First-principles data

With RPBE//r2SCAN+rVV10, we obtain for a full inhibitor layer of ethanol (bound by EtOH → C2H5O* + ½ H2) on bare copper(111) (1.48 nm² cell, 4.7 molecules per nm²) (remark: r2SCAN+rVV10 missed its lab check on layers' densities and losses) a mean ΔE$_{rxn}$ per molecule of 0.72 eV and a reaction energy for reinstating the most weakly bound molecule in the layer of 1.07 eV.
Calculations on a full inhibitor layer of 1,3-dimethylimidazol-2-ylidene (bound by IMe → C5H7N2* + ½ H2) on bare molybdenum(110) (1.54 nm² cell, 2.6 molecules per nm²) with RPBE//r2SCAN+rVV10 (remark: r2SCAN+rVV10 missed its lab check on layers' densities and losses) yield a mean ΔE$_{rxn}$ per molecule of -0.61 eV and a reaction energy for reinstating the most weakly bound molecule in the layer of 0.05 eV.
With r2SCAN+rVV10, we obtain for a full inhibitor layer of trimethoxy(propyl)silane (bound by Si(nPr)(OMe)3 + H* → SiC5H13O2* + CH4O) on amorphous TiO2 with 4.1 OH per nm² (1.46 nm² cell, 2.0 molecules per nm²) (remark: this method missed its lab check on layers' densities and losses; one patch of a glass that a learned potential made; sensitive to the site) a mean ΔE$_{rxn}$ per molecule of -0.93 eV and a reaction energy for reinstating the most weakly bound molecule in the layer of -0.71 eV.
With RPBE//r2SCAN+rVV10, we obtain for a full inhibitor layer of trimethylamine (bound by NMe3 → C3H8N* + ½ H2) on bare tungsten(110) (1.48 nm² cell, 3.4 molecules per nm²) (remark: r2SCAN+rVV10 missed its lab check on layers' densities and losses; its electronic state is in doubt) a mean ΔE$_{rxn}$ per molecule of 0.39 eV and a reaction energy for reinstating the most weakly bound molecule in the layer of 1.03 eV.
With HSE06-D3(BJ)//r2SCAN+rVV10, we obtain for a full inhibitor layer of bis(dimethylamino)dimethylsilane (bound by SiMe2(NMe2)2 + H* → SiC4H12N* + C2H7N) on amorphous HfO2 with 6.7 OH per nm² (1.19 nm² cell, 1.7 molecules per nm²) (remark: r2SCAN+rVV10 missed its lab check on layers' densities and losses; one patch of a glass that a learned potential made; sensitive to the site; the full layer is bonded otherwise than a lone molecule) a mean ΔE$_{rxn}$ per molecule of -1.44 eV and a reaction energy for reinstating the most weakly bound molecule in the layer of -1.41 eV.
With HSE06-D3(BJ)//r2SCAN+rVV10, we obtain for a full inhibitor layer of 1-hexene (bound by BuCHCH2 + H* → C6H13*) on amorphous SiO$_2$ surface bearing 4.1 OH groups per nm² (1.45 nm² cell, 3.4 molecules per nm²) (remark: r2SCAN+rVV10 missed its lab check on layers' densities and losses; one patch of a glass that a learned potential made; the slab has a lower form; this layer may not form) a mean ΔE$_{rxn}$ per molecule of -1.11 eV and a reaction energy for reinstating the most weakly bound molecule in the layer of -1.09 eV.
Calculations on a full inhibitor layer of bis(dimethylamino)dimethylsilane (bound by SiMe2(NMe2)2 + H* → SiC4H12N* + C2H7N) on amorphous Ta2O5 with 4.7 OH per nm² (1.27 nm² cell, 3.1 molecules per nm²) with r2SCAN+rVV10 (remark: this method missed its lab check on layers' densities and losses; one patch of a glass that a learned potential made; the slab has a lower form) yield a mean ΔE$_{rxn}$ per molecule of -1.25 eV and a reaction energy for reinstating the most weakly bound molecule in the layer of -0.89 eV.
With HSE06-D3(BJ)//r2SCAN+rVV10, we obtain for a full inhibitor layer of (dimethylamino)dimethyl(octyl)silane (bound by SiMe2(nOct)(NMe2) + H* → SiC10H23* + C2H7N) on amorphous Al$_2$O$_3$ surface bearing 7.2 OH groups per nm² (1.11 nm² cell, 2.7 molecules per nm²) (remark: r2SCAN+rVV10 missed its lab check on layers' densities and losses; one patch of a glass that a learned potential made; the slab has a lower form) a mean ΔE$_{rxn}$ per molecule of -1.47 eV and a reaction energy for reinstating the most weakly bound molecule in the layer of -1.33 eV.
Calculations on a full inhibitor layer of aniline (bound by aniline → C6H6N* + ½ H2) on TiN(100) (clean surface) (1.78 nm² cell, 4.5 molecules per nm²) with RPBE//r2SCAN+rVV10 (remark: r2SCAN+rVV10 missed its lab check on layers' densities and losses; its electronic state is in doubt) yield a mean ΔE$_{rxn}$ per molecule of 0.24 eV and a reaction energy for reinstating the most weakly bound molecule in the layer of 0.23 eV.
With ωB97M-V//r2SCAN+rVV10, we obtain for a full inhibitor layer of butanal (bound by butanal + H* → C4H9O*) on β-Si$_3$N$_4$(0001) slab carrying 6.0 OH and 6.0 NH surface groups per nm² (1.50 nm² cell, 6.0 molecules per nm²) (remark: r2SCAN+rVV10 missed its lab check on layers' densities and losses; the slab has a lower form; this layer may not form) a mean ΔE$_{rxn}$ per molecule of -0.81 eV and a reaction energy for reinstating the most weakly bound molecule in the layer of -0.64 eV.
Calculations on a full inhibitor layer of methanethiol (bound by MeSH → CH3S* + ½ H2) on bare ruthenium(0001) (1.57 nm² cell, 6.3 molecules per nm²) with optB88-vdW//r2SCAN+rVV10 (remark: r2SCAN+rVV10 missed its lab check on layers' densities and losses) yield a mean ΔE$_{rxn}$ per molecule of -1.88 eV and a reaction energy for reinstating the most weakly bound molecule in the layer of -1.48 eV.
Calculations on a full inhibitor layer of aniline (bound by aniline + OH* → C6H6N* + H2O) on hydroxylated monoclinic ZrO2(-111), with 4.5 bridging OH per nm² (1.33 nm² cell, 2.3 molecules per nm²) with ωB97M-V//r2SCAN+rVV10 (remark: r2SCAN+rVV10 missed its lab check on layers' densities and losses) yield a mean ΔE$_{rxn}$ per molecule of -0.07 eV and a reaction energy for reinstating the most weakly bound molecule in the layer of -0.13 eV.
Calculations on a full inhibitor layer of acetylacetone (enol) (bound by Hacac → C5H7O2* + H*) on clean TiSi$_2$(001) with the C54 structure (1.57 nm² cell, 2.6 molecules per nm²) with r2SCAN+rVV10 (remark: this method missed its lab check on layers' densities and losses; the slab has a lower form) yield a mean ΔE$_{rxn}$ per molecule of -2.88 eV and a reaction energy for reinstating the most weakly bound molecule in the layer of -2.86 eV.
Calculations on a full inhibitor layer of butanethiol (bound by BuSH + OH* → C4H9S* + H2O) on OH-terminated disordered RuO$_2$ layer on Ru(0001) at 3.8 OH/nm², modelling native ruthenium oxide (1.57 nm² cell, 3.8 molecules per nm²) with r2SCAN+rVV10 (remark: this method missed its lab check on layers' densities and losses; its electronic state is in doubt; one patch of a glass that a learned potential made; sensitive to the site) yield a mean ΔE$_{rxn}$ per molecule of -1.26 eV and a reaction energy for reinstating the most weakly bound molecule in the layer of -0.87 eV.
With optB88-vdW//r2SCAN+rVV10, we obtain for a full inhibitor layer of acetic acid (bound by AcOH → C2H3O2* + ½ H2) on bare Pt(111) (1.67 nm² cell, 7.2 molecules per nm²) (remark: r2SCAN+rVV10 missed its lab check on layers' densities and losses) a mean ΔE$_{rxn}$ per molecule of -0.38 eV and a reaction energy for reinstating the most weakly bound molecule in the layer of -0.24 eV.
Calculations on a full inhibitor layer of acetylacetone (enol) (bound by Hacac + OH* → C5H7O2* + H2O) on OH-covered wurtzite CoO(0001) (5.7 bridging OH/nm²) as a model for the native oxide on Co (1.40 nm² cell, 2.8 molecules per nm²) with rev-vdW-DF2//r2SCAN+rVV10 (remark: r2SCAN+rVV10 missed its lab check on layers' densities and losses; this method nearly closes the oxide's gap) yield a mean ΔE$_{rxn}$ per molecule of -0.59 eV and a reaction energy for reinstating the most weakly bound molecule in the layer of -0.36 eV.
Calculations on a full inhibitor layer of butanal (bound by butanal → C4H8O*) on OH-terminated a-MoO$_3$ (4.1 OH/nm²) as a model for molybdenum native oxide (1.46 nm² cell, 4.8 molecules per nm²) with optB88-vdW//r2SCAN+rVV10 (remark: r2SCAN+rVV10 missed its lab check on layers' densities and losses; one patch of a glass that a learned potential made; some protons have moved; this layer may not form) yield a mean ΔE$_{rxn}$ per molecule of -0.67 eV and a reaction energy for reinstating the most weakly bound molecule in the layer of -0.64 eV.